Simulation summary

According to HISS, an O dangling bond (backed by three Hf) near the interface of amorphous HfO2 on monolayer MoS2 (1.5 Å into the amorphous HfO2 from interface 2) (remark: one site in one model; the defect moves or rebonds away from this site; the same calculation in HSE06 missed its lab check) has a transition level above valence band of monolayer MoS2 (+1/-1) of 0.66 eV.